DFT results

- Ba2Sr2S3O in I4/mmm: DSH calculated E_gap 4.08 eV